We ran r2SCAN+rVV10 on a surface O atom (bonded to H and Si, and to Hf of the adsorbate; level with the adsorbate-free surface's top heavy atom) beside reacted Hf(OiPr)4 (turned into C12H29HfO4 (with H from the slab, on O)) on α-cristobalite SiO2(101) with 4.9 Q³ silanols/nm² (coverage 0.61 per nm²) (remark: other products may be lower) and found that its oxygen–hydrogen bond length is 0.97 Å, its oxygen–silicon bond length is 1.65 Å and its interatomic distance of the O-Hf bond (substrate to adsorbate) is 2.46 Å.
When a surface O atom (bonded to H and 3 Al; 0.1 Å below the adsorbate-free surface's top heavy atom) beside reacted HF (split into F (on Al) and H (on O)) on clean α-Al2O3(0001) slab (coverage 0.73 per nm²) is calculated with r2SCAN+rVV10 (remark: other products may be lower), the oxygen–hydrogen bond length is 0.97 Å, the shortest O-Al bond distance is 1.88 Å and the longest O–Al bond length is 2.08 Å.
When a surface O atom (bonded to H and 2 Hf; donating an H bond to O; 1.0 Å below the surface's top heavy atom; one of 3 alike) of hydroxylated monoclinic HfO2(-111), with 2.3 terminal OH, 2.3 bridging OH and 2.3 H2O per nm² is calculated with r2SCAN+rVV10, the oxygen–hydrogen bond length is 0.97 Å, the shortest O-Hf bond distance is 2.16 Å, the longest O–Hf bond length is 2.22 Å and the H···O distance as donor D in D–H···O is 2.19 Å.